{"compound": "aminated monoclinic HfO2(001), with 3.8 bridging NH2 and 3.8 bridging OH per nm²", "system": "reaction [C6H6N]* + MoO2Cl2 → Cl* + [C6H6N]MoO2Cl at a full inhibitor layer of aniline (bound by aniline + NH2* → C6H6N* + NH3; 3.8 per nm²), 1.06 nm² cell, gas at 10 Pa", "method": "transition-state theory on HSE06-D3(BJ)//r²SCAN+rVV10", "remark": "not checked against measurements; an unconfirmed saddle; the slab has a lower form; with estimated vibrations", "Arrhenius activation energy of the reaction from the adsorbed state (400 °C) [eV]": 1.22, "log10 of the rate constant of the reaction from the adsorbed state in s⁻¹ (400 °C)": 2.7, "log10 of the reverse rate constant in s⁻¹ (400 °C)": 5.8, "log10 of the reaction probability per collision (400 °C)": -9.4}